Computed values

| formula | space group | theory | result |
|---|---|---|---|
| CaOCl | C2/m | rev-vdW-DF2 | calculated band gap E$_{g}$ 2.7 eV |
| Sr$_{3}$Na$_{3}$P$_{2}$Sb | P-62m | r²SCAN+D3(BJ) | formation energy -1.0 eV per atom |
| Nb3Mo5 | Fmmm | PBEsol | θ$_{D}$ from elastic constants 419.9 K |
| ZrTaS$_{3}$Te | P3m1 | optB86b-vdW | electronic DOS in a window of about ±0.2 eV centered on the Fermi energy 0.607 states/eV per atom |
| GaAg$_{2}$Ba | R-3m | r2SCAN | calculated band gap E$_{g}$ 0.0 eV |
| Ba2Sr2AsBiO | Imm2 | vdW-DF3-opt2 | K$_{0}$ 39 GPa |
| B3GaP4 | P3m1 | HSE06 | G$_{H}$ 120.8 GPa; VRH-averaged elastic modulus E 281.6 GPa; c$_{11}$ 307.5 GPa; c$_{12}$ 54.19 GPa; c$_{13}$ 35.90 GPa; c$_{33}$ 401.8 GPa |
| Zn$_{2}$Ba$_{2}$O$_{2}$SeTe | P3m1 | PBEsol+D3 | calculated band gap E$_{g}$ 0.7 eV |
| Al$_{2}$Ga$_{4}$N$_{3}$P$_{3}$ | P3m1 | PBEsol | G$_{H}$ 62.15 GPa; VRH-averaged elastic modulus E 158.3 GPa; c$_{11}$ 198.3 GPa; c$_{12}$ 73.16 GPa; c$_{13}$ 65.78 GPa; c$_{33}$ 246.1 GPa |
| Hg$_{2}$SeS | Cmmm | PET-OMat-S (machine-learned potential) | frequency of the highest optical mode at Γ in the computed cell 246.0 cm^-1; alloy formation enthalpy from the P42/mnm parent compounds HgS and HgSe 2.548 meV/atom |
| Al4BP5 | I-4m2 | EV93 | effective mass of electrons 0.43 m_0 |
| In2GaAs2Sb | P1 | CAM-B3LYP | atomic volume 28 Å³/atom |